First-principles data

[HSE] TcNiBi2O6 (R3): calculated energy band gap = 2.42 eV
[r²SCAN] Tl5Au2Tc (P321): calculated energy band gap = 0.00 eV